Calculated properties

Crystal; Symmetry; System; Theory; Remark; Surface formation energy [J m-2]
Nb3Al; P42/n; (210) surface; r2SCAN; -; 2.10
TiNa8O6; I-4; (1 0 1) face; r2SCAN; perhaps lowered by a distortion; 0.56
Ba4P2S; I-42d; (3 2 1) face; r²SCAN+rVV10; -; 0.71
ZrAgNSe; Pmn2_1; (0 1 0) face; r2SCAN; -; 0.30
Bi4Ag4Sr3Ba; P-3m1; (10-14) face; r²SCAN+rVV10; -; 0.70
V7LiAs8; C2/m; (2 0 -1) face; r2SCAN; -; 1.26
Ru3BiO9; P3c1; (10-10) face; r²SCAN+rVV10; -; 0.90
Fe7Nb4Zr2; R-3m; (10-17) face; r2SCAN; -; 2.59
FeMnB; C2/m; (0 1 1) face; r2SCAN; -; 2.44
Fe6Mn2Ta; I4_1/amd; (1 0 5) face; r2SCAN; -; 2.42
Cu3Ti2TaO8; C2; (20-1) surface; r2SCAN; may be polar; 0.85
Re3Zr3Si2B; P-62m; (11-21) face; r2SCAN; -; 2.58
CaNaAs; F-43m; (1 1 1) face; r2SCAN; may be polar; 0.57
FeLiSe2; P3m1; (11-22) face; r2SCAN; perhaps lowered by a distortion; 0.27
GeSbTe3; R3m; (0001) face; r²SCAN+rVV10; -; 0.19
L12 Pt3Zr; -; (1 1 1) face; r2SCAN; -; 1.84
NbRuLi2O6; Pc; (0 1 1) face; r2SCAN; -; 1.02
Mn6Cr2Ti3Zr; P3m1; (01-12) face; r2SCAN; -; 2.21
Ga7Fe10Nb3; Immm; (1 3 0) face; r2SCAN; -; 2.05
Hf3Se; Cmcm; (1 1 2) face; r2SCAN; -; 1.62
Ta17CrN9; Cm; (1 0 0) face; r2SCAN; -; 3.13
Mn2Ba2O5; C2; (1 1 -2) face; r2SCAN; may be polar; 0.93
Ir8Rh8Sc6Ge7; Fm-3m; (1 1 1) face; r2SCAN; -; 1.80
MoMnC; P21/c; (11-1) surface; PBEsol; -; 2.57
Th2SbON; I-4m2; (1 1 6) face; r²SCAN+rVV10; -; 1.35
AlTi2C MAX phase; P6_3/mmc; (10-10) face; r2SCAN; -; 2.08
Tc2WO7; I-4m2; (1 1 4) face; r2SCAN; -; 0.81
SnNbCo2; I4/mmm; (1 0 0) face; PBEsol; -; 1.61
Co4MnW3B4; Pm; (1 0 -2) face; r2SCAN; -; 3.45
chalcopyrite ZnGeP2; I-42d; (116) surface; r2SCAN; -; 0.97
Zn3MgO4; I-42m; (1 1 2) face; r2SCAN; -; 1.55
VCoRuSi; P4/nmm; (102) surface; r2SCAN; -; 2.50